First-principles data

Sc(Me-amd)Cp2 adsorbed on Al/Sc-terminated Al3Sc(111) precovered with 6.9 H per nm² (2.03 nm² cell, Me-amd: N,N'-dimethylacetamidinate) was studied in rev-vdW-DF2 (remark: the search may have missed a lower arrangement of the layer), where its shortest bond from adsorbate C to surface Sc equals 2.68 Å, its longest Sc-N bond length within the adsorbate equals 2.18 Å, its longest C-N bond length within the adsorbate equals 1.44 Å, its longest Sc-C bond length within the adsorbate equals 2.59 Å and its longest C-C bond length within the adsorbate equals 1.50 Å.